wurtzite-structure ZnO with 8.33% of its cation sites occupied by Cd, (0001) film at +3% biaxial strain, one quasi-random Zn44Cd4O48 cell, lowest unconstrained path found for polarization reversal in 48 formula units / r2SCAN meta-GGA (remark: not checked against measurements) / transition-state energy for polarization switching, relative to the initial polar state 45.2 meV per formula unit
α-CaF2, Na-on-Ca substitution, net spin 1 μB at charge 0 and 0 μB at charge -1 / r2SCAN meta-GGA (remark: such energies were too low in their lab check) / vertical emission energy for radiative capture of an electron by the defect in charge state 0 4.86 eV / vertical photoionization energy for hole emission from charge state 0 3.17 eV
gas-phase reaction LaCp2Br → LaCp2 + Br / a collision-limit estimate on ωB97M(2)//PBE0-D3(BJ) (remark: not checked against measurements) / log₁₀ of the upper-bound high-pressure-limit rate coefficient in s⁻¹ at 200 °C -34.6 / log₁₀ of the upper-bound high-pressure-limit rate coefficient in s⁻¹ at 300 °C -25.6 / log₁₀ of the upper-bound high-pressure-limit rate coefficient in s⁻¹ at 400 °C -19.3
OH-functionalized amorphous SiO2 (4.1 groups/nm²), reaction O-SiH2Me* + H2O → O-SiHMe(OH)* + H2 (co-reactant's ligand exchange; following O-H* + SiH3Me → O-SiH2Me* + H2; the grafted Si is bonded to one O of the surface), 1.45 nm² cell / transition-state theory on HSE06-D3(BJ)//r2SCAN+rVV10 (remark: r2SCAN+rVV10 missed its lab check on barriers; one patch of a glass that a learned potential made) / log10 surface reaction rate constant (s⁻¹, from the adsorbed state, 300 °C) 0.3 / log10 surface reaction rate constant (s⁻¹, from the adsorbed state, 400 °C) 1.8
alpha-Al2O3 (R-3c), Ta on Al's site, charge -1, spin 3/2, about C3 symmetry, nucleus: O with 3 Al at 1.79 to 1.92 Å and 1 Ta at 2.11 Å, 2.11 Å from the atom with the most spin, mean of 3 alike / r2SCAN on HSE06 geometries / ¹⁷O quadrupolar coupling constant CQ 2.11 MHz / Voronoi atomic spin population ρ 0.137 electrons
bare Ag(111), ordered monolayer of the carboxylic acid C7HF5O2 (R-COOH → RCOO* + ½ H2, R = pentafluorophenyl), 2.78 molecules per nm², 1 per cell / rev-vdW-DF2 (remark: this kind of calculation missed its lab check; such tilts were far too large) / angle between the chain axis and the surface normal 48 degrees
cubic ordered In0.25Al0.75P (P-43m), Sr-on-In substitution, an ordered alloy / HSE06 hybrid DFT (remark: a further charge may be stable; not checked against measurements) / q_min (lowest stable charge state) -1 e
SiH2I2* dissociation to SiH2I* and I* on CH3-precovered (10.3 nm⁻²), Si-terminated C54-TiSi2(111), 1.36 nm² cell / harmonic transition-state theory on rev-vdW-DF2 (remark: this method missed its lab check on clean surfaces' barriers; the layer has a lower arrangement that the search missed; the surface itself rearranges; counts from the reactant's rearranged layer; may include a further rebuilding of the surface; the barrier may be too low, as DFT didn't follow the whole path) / common logarithm of the reaction probability per surface collision from the gas phase at 300 °C, layer blocking not included -14.6
amorphous InGaZnO_x (In/Ga/Zn molar ratio 3/1/2), O atom (bonded to 1 Ga and 2 Zn; 2.80 Å from the defect) at interstitial H (charge -1; as a hydroxyl; nearest metals Zn at 2.6 Å, In at 2.8 Å, Ga at 2.8 Å, In at 2.8 Å and Zn at 2.9 Å) / HSE06 on r2SCAN geometries (remark: such values missed their lab check; a learned potential made the glass; it may ionize in a larger cell; metals trap two of the electrons, and in HSE06 such forms are almost never as stable as charge +1) / ¹⁷O quadrupolar coupling constant C_Q 4.79 MHz
acetylacetonate complex Rh(acac)(CO)2* splitting into Rh(acac)(CO)* and CO* on Rh(211) precovered to 11.2 B per nm², 1.78 nm² cell, acac: acetylacetonate / rev-vdW-DF2 (remark: this method missed its lab check on clean surfaces' barriers; the surface itself rearranges) / activation energy from the adsorbed reactant 0.18 eV / Ea,app (from the gas-phase reactant) -3.19 eV
single Cl-for-O substitution in a low-density model of amorphous InGaZnO4 at 5.53 g/cm³ / HSE06 hybrid DFT (remark: a learned potential made the glass; not checked against measurements; a lower hop is often missed; one hop doesn't show how mobile it is; the sites that gave a value needn't be typical) / SD of the lowest hop barrier over sites, Cl hopping at charge +1 0.45 eV
single Sb adatom on clean InP(110), unreacted with the surface / HSE06+D3(BJ)//r2SCAN+rVV10 (remark: the same calculation in r2SCAN+rVV10 missed its lab check) / −E_ads, relative to the free atom (positive for stable adsorption) 2.15 eV